Calculated properties

Compound; System; Method; Remark; Zero-point energy [eV]
gaseous Ir(dmae)2⁻; singlet, anion of: bis(2-dimethylaminoethoxo)iridium; ωB97X-D3(BJ); "more diffuse functions might bind the anion more; the ion is at best metastable"; 7.883